| Formula | Case | Method | Mean Bader charge of Ca [e] | Mean Bader charge of Hf [e] | Mean Bader charge of Zr [e] | Mean Bader charge of O [e] |
|---|---|---|---|---|---|---|
| polar orthorhombic (Pca21) Hf0.5Zr0.5O2 with Ca on 6.25% of the cation sites and compensating vacancies on 3.12% of the O sites | clamped to the polar phase's (001) plane at +2% biaxial strain, in its own lowest orientation, one quasi-random Hf15Zr15Ca2O62 cell | r²SCAN+rVV10 | 1.59 | 2.72 | 2.68 | -1.36 |